Task: estimate the r²SCAN+rVV10 result for PbSb2Te4 (R-3m, #166).
Answer: computed minimum vertical gap between the valence and conduction bands 0.48 eV

Q: What does HSE give for MoSb3C8N8H20F24 (P1, #1)?
A: The computed minimum vertical gap between the valence and conduction bands is 2.31 eV.

Task: estimate the r²SCAN+U result for ZnFeCrO4 (Imma).
Answer: computed minimum vertical gap between the valence and conduction bands 1.60 eV

Q: What does HSE give for cubic perovskite cesium calcium fluoride (Pm-3m, #221)?
A: The computed minimum vertical gap between the valence and conduction bands is 9.24 eV.

Q: What does HSE give for Ag3Hf2F14 (P-1, #2)?
A: The computed minimum vertical gap between the valence and conduction bands is 2.88 eV.

Q: What does HSE give for RbYTe2 (P6_3/mmc, #194)?
A: The computed minimum vertical gap between the valence and conduction bands is 2.92 eV.

Experiment gives BaCeO3 (Pnma) an optical gap of 3.1 eV (powder, onset of absorption edge, air-annealed, optical transmission).
Q: What does HSE give for rhombohedral perovskite barium cerate?
A: The computed minimum vertical gap between the valence and conduction bands is 4.13 eV.

Task: estimate the HSE result for KMgAs (P4/nmm, #129).
Answer: computed minimum vertical gap between the valence and conduction bands 1.98 eV and computed Eg^SOC 1.85 eV

Q: What does HSE give for Ba2MnO3 (C2/c, #15)?
A: The computed minimum vertical gap between the valence and conduction bands is 3.28 eV.

Task: estimate the HSE result for MgSbF5 (P2_1/c, #14).
Answer: computed minimum vertical gap between the valence and conduction bands 5.59 eV, mass density 4.05 g/cm3 and formation energy ΔEcp relative to the most competing phases 46 meV atom⁻¹

Q: What does HSE give for NiAsO4 (I4_1md, #109)?
A: The computed minimum vertical gap between the valence and conduction bands is 1.49 eV.

Q: What does HSE give for chalcopyrite MgSnAs2?
A: The computed minimum vertical gap between the valence and conduction bands is 1.30 eV and the computed Eg^SOC is 1.22 eV.